DFT results

## TaNbP₂ (space group Imm2, no. 44), +3% biaxial strain in the (100) plane
PBEsol results
lowest optical phonon at the zone centre (negative if imaginary): 157.6 cm⁻¹

## AlCl3 (space group Pm-3m)
PBE results
density: 2.142 g/cm³
mean distance to the nearest neighbour: 2.346 Å
lattice constant a: 4.693 Å
shortest distance from Al to another atom: 2.346 Å
expt.: AlCl3 (C2/m): density 2.44 g/cm³ (given as relative density)

## WTiO4 (space group P21/c)
PBE results
formation energy: -2.4 eV/atom

## double perovskite MgLa₂TiO₆, +2% uniaxial strain along [100]
PBE results
energy relative to the unstrained cell: 3.240 meV/atom
uniaxial stress, positive in tension: 4.257 GPa